First-principles data

Al₂InP₃ (I4̄m2, no. 119) was studied in SCAN, where its hole effective mass (harmonic mean over directions) equals 0.317 m₀. Within DFT-r2SCAN, cubic perovskite potassium trifluoromagnesate (under 6 GPa) (remark: doubtful) is found to have a hole effective mass (harmonic mean over directions) of 2.387 m₀.